Calculated properties

DFT-r2SCAN run on Ba2ZnAl [No. 44], -2.25% biaxial strain in the (100) plane, other dimensions held finished: nearest-neighbor distance averaged over all atoms = 2.999 Å